We ran PBEsol on KAlSnO4 (space group P31c) and found that its CBM effective mass is 0.46 m_e.

When ScZn2Te3H (space group P-6m2) is calculated with PET-MAD-S 1.6 (machine-learned potential), the B0 is 63 GPa.

When AuZn2SbO4 (space group P2/m) is calculated with PBEsol, the ⟨dNN⟩ (Zn site, 4-fold coordination) is 2.070 Å.

We ran PBE+D3(BJ) on MgCdZn2S4 (space group P3m1) (-0.75% uniaxial strain along [11-20]) and found that its harmonic mean of the directional hole effective masses is 0.550 m_e, its total energy per atom referenced to zero strain is 0.209 meV/atom and its stress along the uniaxial loading direction (positive for tension) is -0.418 GPa.